Simulation summary

When the aqueous oxidation of the Si-H bond of Si(OSiH3)3-H (a cluster model of silicon's native oxide) by peracetic acid (3 extra explicit H2O, [etchant] = 1 M, multistep oxidation pathway) is calculated with ωB97M-V/SMD//B3LYP-D4 (remark: this method missed its lab check), the gas-phase ΔEel part of the activation Gibbs energy at 25 °C is 51.0 kJ/mol, the ΔΔG‡_solv (continuum model, 25 °C) is -11.7 kJ/mol, the zero-point component ΔE_ZPE of the Gibbs activation energy at 25 °C is 6.1 kJ/mol, the thermal contribution to the activation enthalpy (excluding zero-point energy) at 25 °C is -5.2 kJ/mol and the entropy term (-TΔS) of the free energy barrier at 25 °C is 71.2 kJ/mol.
When the gas-phase reaction Ga(acac)3 + HF → GaF(acac)2 + Hacac (acac: acetylacetonato) is calculated with r2SCAN-D4//PBE0-D3(BJ) (remark: not checked against measurements), the ΔH(298 K) of reaction is 17.0 kJ/mol.
When the product complex of the gas-phase silylation Ir(EtCp)(chd) + SiH4 → Ir(SiH3)(chd) + EtCpH (singlet; EtCpH: 1-ethylcyclopentadiene, chd: 1,3-cyclohexadiene) is calculated with PBE0-D3(BJ)//ωB97X-D3(BJ) (remark: not checked against measurements), the ΔH_298 with respect to the isolated reactants is -34.4 kJ/mol.
We ran DD-PBE0 on amorphous gallium zinc oxide (5:1 Ga:Zn) with one O replaced by N (on a fourfold-coordinated O site with Ga (1.90, 1.92 Å) and Zn (2.01, 2.12 Å) neighbors in the defect-free host) (remark: a learned potential made the glass; not checked against measurements, and a related check on crystals missed; one site in one model) and found that its reaction energy for filling the oxygen vacancy with ½N2 (charge state 0 → -1, Fermi level at the CBM, negative if favorable) is -1.36 eV and its reaction energy for filling the oxygen vacancy with ½N2 (charge state +2 → -1, Fermi level at the CBM, negative if favorable) is -4.17 eV.
We ran RPBE//rev-vdW-DF2 on the F-transfer step from adsorbed POF3 to the Rh(211) surface, POF3* → PF2O* + F* (remark: not checked against measurements) and found that its reaction energy with each species adsorbed separately is -0.90 eV.
We ran RPBE//r2SCAN+rVV10 on the reaction Zn(NMe3)2* + 2 Cl* → Zn vacancy + ZnCl2(NMe3)2(g) at a top Zn atom (originally bonded to 4 Cl) on (100) face of ZnCl2 in the δ phase (surface unit cell of 1.82 nm²) (remark: not checked against measurements; a state may be metastable; includes a rearrangement of the surface) and found that its energy change on desorption of the etch product is -0.57 eV.
When the TiN(100)-supported Ru_4 cluster (bare support) (most stable three-dimensional or standing geometry) is calculated with r2SCAN+rVV10, the minimum Ru–Ru distance within the cluster is 2.39 angstrom, the d_min(N_surf) is 1.95 angstrom, the overall charge state of the cluster from Bader charge analysis is -0.94 e, the total Hirshfeld spin moment of the cluster is 4.2 Bohr magnetons and the adhesion energy from a single-point free-cluster reference at the supported geometry (positive if bound) is 8.53 eV.
When the gas-phase dissociative ionization e⁻ + PH2(SiMe3) → PH2 + SiMe3⁺ + 2 e⁻ is calculated with B2GP-PLYP-D3(BJ)//ωB97X-D3(BJ) (remark: not checked against measurements), the thermochemical threshold at 0 K is 9.33 eV.
We ran r2SCAN on oxygen interstitial defect in amorphous In-Ga-Zn oxide of metal composition In:Ga:Zn = 2:1:1 (at a site where it rests at charge 0 as a peroxide ion, with O bonded to In at 2.18 Å, Ga at 2.19 Å, In at 2.24 Å, and O bonded to In at 2.11 Å) (remark: a learned potential made the glass; not checked against measurements, and a related check on crystals missed; one site in one model) and found that its (0/2−) level relative to the valence band maximum is 0.59 eV.
We ran r2SCAN+rVV10 on a T-phase (P4mm) BaTiO3 (001) layer between two grounded Pd (001) contacts (16 cation planes thick, ending in TiO2 below and BaO above, fcc Pd strained to fit the film, abrupt single-domain model, polarized toward the top interface) (remark: not checked against measurements) and found that its out-of-plane polarization ratio P_mid-film/P_bulk is 103 %.
When the reaction Si-CH3 + H2O → Si-OH + CH4 of one molecule with one Si-CH3 bond in a-SiCN:H with 39 at.% H (modeled as Si36N22C28H54) (at one 1.87 Å bond picked for a low transition state, with the attacked Si bonded to 2 N and 2 C, and the leaving C to 3 H and 1 Si at angles of 109°, 110° and 114° to the bond, before the molecule comes) is calculated with r2SCAN+rVV10 (remark: the glass is a bond-switching model), the QTAIM charge of the attacked Si center is 2.90 e and the net Bader charge on the departing C is -0.70 e.
We ran HSE06 on r2SCAN+rVV10 geometries on antipolar orthorhombic (Pbca) ZrO2 with La on 6.25% of the cation sites and compensating vacancies on 1.56% of the O sites, with the dopants filling adjacent cation planes in turn, normal to the polar phase's c axis (stress-free, Zr30La2O63 cell) (remark: not checked against measurements) and found that its ΔE relative to the polar Pca2_1 phase is -5.1 meV per formula unit.
We ran optB88-vdW//rev-vdW-DF2 on the (111) facet of CuAl2 (copper dialuminide) in I4/mcm (outer planes as cut: Cu2/Al/Al2/Al at depths of 0.0/0.2/0.8/1.4 Å, axes: 6.0 × 6.0 × 4.9 Å) (remark: not checked against measurements) and found that its surface energy per unit area (at mid-range chemical potentials) is 1.44 J m-2.
When the gas-phase reaction Ti(NiPr2)(OMe)3 → Ti(OMe)3 + NiPr2 is calculated with a collision-limit estimate on r2SCAN-D4//PBE0-D3(BJ) (remark: not checked against measurements), the upper bound on log10(k∞/s⁻¹) at 200 °C is -10.4, the upper bound on log10(k∞/s⁻¹) at 300 °C is -4.8 and the upper bound on log10(k∞/s⁻¹) at 400 °C is -0.8.
When the C11b MoSi2 (112)[1-10] symmetric tilt GB with Mn on Mo sites (solute coverage 4.89 atoms/nm²) is calculated with PBEsol + Landauer transport (remark: the same calculation in r2SCAN missed its lab check on pure metals' clean boundaries; the functionals differ widely on the added resistance; what a magnetic solute adds depends strongly on the functional; the functionals differ on the solute's moment; may not be converged; sensitive to the cell, as the crystal has few channels; its magnetic state is unsure), the RA_↑ is 57.4 fΩ m² and the RA_↓ is 50.6 fΩ m².
We ran HSE06 on Mo_i (intralayer) in free-standing monolayer 2H-MoTe2 (remark: the spin is unsure; may be a broken-symmetry spin state; such sites, shapes and spins missed their lab check) and found that its net spin magnetic moment (q = -2) is 2 Bohr magnetons.